tetragonal Sr-Zn-In compound Sr<sub>2</sub>ZnIn (space group P4/mmm) was studied in r2SCAN, where its Zn NQCC (absolute value) equals 4.85 MHz, its highest nuclear quadrupole resonance frequency of zinc equals 1.46 MHz, its EFG V<sub>zz</sub> (In) equals -9.62 ×10²¹ V/m², its η<sub>Q</sub>(In) equals 0.00, its In NQCC (absolute value) equals 180 MHz and its highest nuclear quadrupole resonance frequency of indium equals 29.9 MHz.